Simulation summary

m-HfO<sub>2</sub>, S atom occupying an O lattice site neighboring interstitial Cu (S<sub>O</sub>–Cu<sub>i</sub>), charge 0, spin 1/2, on the O site with 3 Hf at a mean 2.08 Å, about C1 symmetry, nucleus: Hf with 7 O at 2.08 to 2.25 Å and 1 Cu at 2.84 Å, 2.84 Å from the atom with the most spin by HSE06 (remark: hardly checked against measurements for such a metal; this charge is never the stable one; the orbital term is left out, and may be large; the isotropic part lacks core polarization) => principal ¹⁷⁷Hf hyperfine value (smallest in size) -1.60 MHz, principal ¹⁷⁷Hf hyperfine value (middle in size) -8.77 MHz, principal ¹⁷⁷Hf hyperfine value (largest in size) -11.0 MHz